GaK₄Br₅ in I4, biaxially strained by +3% in the (001) plane, cell otherwise fixed by WC => ΔE vs. the undeformed cell 7.306 meV/atom, mean in-plane normal stress in the tension-positive convention 1.023 GPa
PtTiSi in F4̄3m, -0.5% (001) biaxial strain by PET-MAD-S 1.6 (machine-learned potential) => ΔE vs. the undeformed cell 0.678 meV/atom, mean in-plane normal stress in the tension-positive convention -1.213 GPa
8H-ZnS in P6₃mc, -3.6% (101̄0) biaxial strain by r²SCAN+D3(BJ) => ΔE vs. the undeformed cell 22.91 meV/atom, mean in-plane normal stress in the tension-positive convention -5.367 GPa
delafossite CuLaO₂, -2.4% (0001) biaxial strain by rev-vdW-DF2 => ΔE vs. the undeformed cell 11.66 meV/atom, mean in-plane normal stress in the tension-positive convention -4.197 GPa
MgRbCl₃ in Pm3̄m, biaxially strained by +1% in the (110) plane, cell otherwise fixed by DFT-r2SCAN => ΔE vs. the undeformed cell 1.330 meV/atom, mean in-plane normal stress in the tension-positive convention 0.825 GPa
α-SnS in Pnma, biaxially strained by -3.6% in the (010) plane, cell otherwise fixed by MACE-MPA-0 (machine-learned potential) => ΔE vs. the undeformed cell 11.25 meV/atom, mean in-plane normal stress in the tension-positive convention -2.300 GPa
c-BN, sheared by +2.25% between the [110] and [001] axes by SevenNet-l3i5 (machine-learned potential) => ΔE vs. the undeformed cell 3.265 meV/atom, shear stress τ 7.864 GPa
cubic CdSe in F4̄3m, -3% (110) biaxial strain by bond-order (force field) => ΔE vs. the undeformed cell 14.27 meV/atom, mean in-plane normal stress in the tension-positive convention -2.812 GPa
PdNa₂H₆ in Fm3̄m, +3% [001] uniaxial strain by DFT-PBEsol => ΔE vs. the undeformed cell 1.034 meV/atom, uniaxial stress σ (positive in tension) 1.062 GPa
NiPt₂Ru₃ in P4/mmm, biaxially strained by +1.5% in the (100) plane, cell otherwise fixed by MACE-MPA-0 (machine-learned potential) => ΔE vs. the undeformed cell 12.30 meV/atom, mean in-plane normal stress in the tension-positive convention 8.926 GPa
CsCl-type KH, -1.2% (001) biaxial strain by optPBE-vdW => ΔE vs. the undeformed cell 1.219 meV/atom, mean in-plane normal stress in the tension-positive convention -0.679 GPa
cristobalite-type GeO₂ in P4₁2₁2, +2.25% [100] uniaxial strain by r²SCAN-L => ΔE vs. the undeformed cell 0.076 meV/atom, uniaxial stress σ (positive in tension) 0.876 GPa
Cd₅Mg₂STe₆ in R3m, -1.2% (0001) biaxial strain by DFT-r2SCAN => ΔE vs. the undeformed cell 2.172 meV/atom, mean in-plane normal stress in the tension-positive convention -0.884 GPa
SnPb₃SeTe₃ in P4/mmm, +3% (001) biaxial strain by GAM => ΔE vs. the undeformed cell 15.15 meV/atom, mean in-plane normal stress in the tension-positive convention 2.124 GPa
Zr₂HfS₂Se₄ in P3m1, biaxially strained by +1.5% in the (0001) plane, cell otherwise fixed by PET-OMAD-S+D3(BJ) (machine-learned potential) => ΔE vs. the undeformed cell 4.391 meV/atom, mean in-plane normal stress in the tension-positive convention 2.085 GPa
MgB₂SeS₃ in Cm, +0.75% (100) biaxial strain by DFT-r2SCAN => ΔE vs. the undeformed cell 0.758 meV/atom, mean in-plane normal stress in the tension-positive convention 0.883 GPa
AlGa₂N₃ in I4̄m2, under uniaxial strain of +1.6% in the [110] direction, other dimensions fixed by WC => ΔE vs. the undeformed cell 2.438 meV/atom, uniaxial stress σ (positive in tension) 4.324 GPa
Cs₂GeCl₅Br in I4mm, +1.6% [110] uniaxial strain by PBEsol+D3 => ΔE vs. the undeformed cell 0.447 meV/atom, uniaxial stress σ (positive in tension) 0.313 GPa
Zn₂K₃RbAs₂H₂ in Pm, under uniaxial strain of -3.6% in the [001] direction, other dimensions fixed by DFT (LDA) => ΔE vs. the undeformed cell 2.854 meV/atom, uniaxial stress σ (positive in tension) -1.059 GPa
HfSiC2 in Pmc21, -1.2% biaxial strain in the (001) plane by PET-OMAD-S (machine-learned potential) => ΔE vs. the undeformed cell 4.505 meV/atom, mean in-plane normal stress in the tension-positive convention -4.780 GPa
Al2WO6 in P-31m, -3.6% biaxial strain in the (0001) plane, other dimensions held by DFT-r2SCAN => ΔE vs. the undeformed cell 51.99 meV/atom, mean in-plane normal stress in the tension-positive convention -26.91 GPa
BaGeAs2O8 in C2/m, -2% biaxial strain in the (001) plane by DFT-r2SCAN => ΔE vs. the undeformed cell 7.073 meV/atom, mean in-plane normal stress in the tension-positive convention -4.152 GPa
cooperite (PtS), sheared by +0.75% between the [001] and [100] axes by GFN1-xTB (tight binding) (remark: doubtful: it relaxed to a cell whose proportions differ from the given one's by over 8%) => ΔE vs. the undeformed cell 0.058 meV/atom, shear stress τ 0.129 GPa
ZnSrC₂O₆ in R3̄, +0.75% (101̄0) biaxial strain by DFT-PBEsol => ΔE vs. the undeformed cell 0.485 meV/atom, mean in-plane normal stress in the tension-positive convention 0.895 GPa
Pd2CuSn4 in R-3m, +1.8% shear strain between [0001] and [1-100] by PET-OMAD-S (machine-learned potential) => ΔE vs. the undeformed cell 0.748 meV/atom, shear stress τ 0.648 GPa
Ga₂PAs in P3m1, biaxially strained by +1% in the (0001) plane, cell otherwise fixed by vdW-DF2 => ΔE vs. the undeformed cell 1.873 meV/atom, mean in-plane normal stress in the tension-positive convention 1.211 GPa
Nb in Im-3m, -0.75% uniaxial strain along [001] by PET-MAD-S 1.6 (machine-learned potential) => ΔE vs. the undeformed cell 0.312 meV/atom, uniaxial stress σ (positive in tension) -0.653 GPa
Ge₂Si in I4̄m2, sheared by +1.5% between the [001] and [110] axes by PET-OMAD-S (machine-learned potential) => ΔE vs. the undeformed cell 0.867 meV/atom, shear stress τ 0.831 GPa
chalcopyrite CdSnAs2 in I-42d, +3% uniaxial strain along [110] by DFT-PBEsol => ΔE vs. the undeformed cell 4.937 meV/atom, uniaxial stress σ (positive in tension) 1.866 GPa
Al₄NiLaGe₂ in R3̄m, -2% (0001) biaxial strain by MACE-MPA-0 (machine-learned potential) => ΔE vs. the undeformed cell 6.452 meV/atom, mean in-plane normal stress in the tension-positive convention -2.665 GPa
AlNaSe₂ in C2/c, +0.8% (001) biaxial strain by DFT-PBEsol => ΔE vs. the undeformed cell 0.179 meV/atom, mean in-plane normal stress in the tension-positive convention 0.260 GPa
Pb₅Sn₃Rh₄ in P4̄3m, under uniaxial strain of +2.4% in the [110] direction, other dimensions fixed by HSEsol+SOC => ΔE vs. the undeformed cell 6.154 meV/atom, uniaxial stress σ (positive in tension) 3.472 GPa